DFT results

Crystal  System  Functional  Ground-state partial charge on hafnium from Bader analysis [e]  Defect-induced change in the Bader charge on hafnium [e]
m-hafnium(IV) oxide  sulfur–fluorine defect pair (S(O)–F(i)), charge -1, on the O site with 3 Hf at 2.04 to 2.14 Å, atom: Hf with 6 O at 2.04 to 2.38 Å, 1 F at 2.14 Å and 1 S at 2.41 Å, 2.1 Å from the defect  r²SCAN  2.57  -0.08